compound  space group  case  theory  remark  result
WS2  -  S knock-on, 2H, 3-fold W-coordinated PKA, 150 atoms, T = 0 K, r2SCAN+rVV10 lattice constants, PKA direction [0.8 -1 0.2 -0.14] at 60° to a bond, impact parameter 1.4 Å on the S atom 2.8 Å ahead, one run, E_PKA = 14.3 eV  PBEsol on r2SCAN geometries  not checked against measurements  E_stored (relaxed defect configuration) 6.07 eV
cubic AlSb  F-43m, cubic  Sb knock-on, primary knock-on atom with 4 bonds to Al, directed along [0.17 -1 0.01], 48° from head-on with a bonded neighbor, aimed 1.8 Å wide of the Al atom 4.8 Å ahead, 144-atom system at 0 K  r2SCAN molecular dynamics  not checked against measurements  stored energy E_stored of the relaxed displacement damage from a primary knock-on atom of 14.3 eV 7.14 eV